Computed values

| Crystal | Symmetry | Case | Functional | Remark | Isotropic ¹⁷O hyperfine constant A_iso [MHz] | Anisotropic ¹⁷O hyperfine coupling constant b (A∥ = a + 2b) [MHz] |
|---|---|---|---|---|---|---|
| theta-Al2O3 | - | Mg–Si defect pair (MgAl–SiAl), charge -1, spin 1/2, on the Al site with 4 O at a mean 1.77 Å and the Al site with 6 O at a mean 1.93 Å, about C1 symmetry, nucleus: O with 1 Si at 1.77 Å and 3 Al at 1.96 to 2.03 Å, 1.77 Å from the atom with the most spin | r2SCAN on HSE06 geometries | this charge is never the stable one; in a test radical the isotropic part was over 25% off the all-electron value | -118 | -9.90 |
| monoclinic HfO2 | P21/c | Ca on Hf's site next to N on O's site, charge -2, spin 1/2, on the O site with 4 Hf at a mean 2.20 Å, about C1 symmetry, nucleus: O with 4 Hf at 2.11 to 2.30 Å, 2.6 Å from the atom with the most spin | r2SCAN on HSE06 geometries | in a test radical the isotropic part was over 25% off the all-electron value | -13.9 | -5.17 |
| m-ZrO2 | - | La–H defect pair (La_Zr–H_i), charge +1, spin 1/2, about C1 symmetry, nucleus: O with 1 O at 2.10 Å and 4 Zr at 2.22 to 2.45 Å, 2.1 Å from the atom with the most spin | r2SCAN on HSE06 geometries | a lower, rearranged state exists; in a test radical the isotropic part was over 25% off the all-electron value | -91.8 | -69.0 |
| HfZrO4 | Pc | C–F defect pair (CO–FO), polar orthorhombic phase, Hf and Zr in alternate (001) planes, charge 0, spin 1/2, on the O site with 1 Hf and 2 Zr at a mean 2.11 Å and the O site with 2 Hf and 2 Zr at a mean 2.19 Å, about C1 symmetry, nucleus: O with 2 Hf at 2.07 to 2.12 Å and 1 Zr at 2.14 Å, 4.3 Å from the atom with the most spin | r2SCAN on HSE06 geometries | this charge is never the stable one; in a test radical the isotropic part was over 25% off the all-electron value | -11.6 | -3.42 |